Calculated properties

## KNa2P(110) surface (Fm-3m, #225), 7.6 Å thick film
LDA results
remark: doubtful: it includes the strain energy of another functional's geometry
γ_surf: 0.59 J m-2